Calculated properties

crystal  symmetry  method  remark  result
tetragonal Sc$_4$PS$_4$  I4/m  r²SCAN  -  abs. cross section per particle volume (small sphere in water, 400–700 nm) 12 μm²/μm³; abs. cross section per particle volume (small sphere in water, 700–1350 nm) 9.2 μm²/μm³
Ta4NiRh  I422  r²SCAN  -  DOS(E$_F$) 0.77 per eV per atom
YNi2Ga  Pmma  r²SCAN  -  CIE L* 80; CIELAB red-green coordinate a* 2; color parameter b* 3; CIE 1976 a,b chroma 4
orthorhombic Ag$_2$RhF$_5$  Cmcm  r²SCAN  elastically unstable  crystallographic density D$_x$ 5.38 g/cm³
BaCuPo2O7  Ama2, no. 40  r²SCAN  -  electron mass parallel to the a-axis 0.88 m0; electron effective mass m$_e$* along the c direction 2.1 m0; electron m* (∥ b) 11 m0
NaCaTaO4  Cmcm  r²SCAN  -  valence-band separation E$_{v1}$ − E$_{v2}$ 0.08 eV
hexagonal Zr$_3$Co$_2$PtAl$_3$  P-62m  r²SCAN  -  magnitude of the spin contribution to the cobalt magnetic moment in the presence of SOC 1.11 Bohr magnetons
monoclinic Rb$_3$Ac$_2$PuTe$_6$  C2/m  r2SCAN+rVV10  -  Pu 5f electron count per atom (filled states) 5.3; barycentre of the filled part of the Pu 5f band referenced to the valence band edge E$_v$ -0.62 eV; Te 5s electron count per atom (filled states) 1.7; barycentre of the filled part of the Te 5s band referenced to the valence band edge E$_v$ -9.87 eV; Te 5p electron count per atom (filled states) 4.7; barycentre of the filled part of the Te 5p band referenced to the valence band edge E$_v$ -1.53 eV
orthorhombic Mg$_2$Pd$_3$Ga  Cmmm  r²SCAN  -  mean Bader basin volume V$_{Bader}$ of Mg 5.5 Å³; mean Bader basin volume V$_{Bader}$ of Pd 22.5 Å³; mean Bader basin volume V$_{Bader}$ of Ga 13.0 Å³
La2CoIr4As3  P-4m2  r²SCAN  -  site-projected magnetic moment of Co 2.12 Bohr magnetons
monoclinic Ag$_2$AuGa$_8$  C2/m  r²SCAN  -  enthalpy of formation 0.04 eV/atom
monoclinic Ac$_4$NiRhBr$_2$  P2/m  r2SCAN+rVV10  -  DOS(E$_F$) 0.49 per eV per atom
orthorhombic Sc$_3$Hf$_2$Al$_3$  Immm  r²SCAN  -  bulk modulus 89 GPa
orthorhombic CdC$_2$H$_3$PO$_3$·H$_2$O  Pmn2$_1$  r2SCAN+rVV10  -  m$_h$* (∥ a) 2.2 m0; effective hole mass along the crystallographic c axis 2.2 m0; hole effective mass along the b axis 24 m0
tetragonal W$_8$Fe  I4/mmm  r²SCAN  -  shear modulus 145 GPa; Young's modulus E 373 GPa; Poisson ratio (ν) 0.29; crystallographic density D$_x$ 18.1 g/cm³; incompressibility K 296 GPa; universal anisotropy index (5G_V/G$_R$ + K$_V$/K$_R$ − 6) 0.00
trigonal TlCdRhCl$_6$  P312  r2SCAN+rVV10  -  convex hull distance ΔE$_{hull}$ 44 meV per atom; cohesive energy 3.07 eV/atom; crystallographic density D$_x$ 4.24 g/cm³; formation enthalpy with spin-orbit coupling -1.119 eV/atom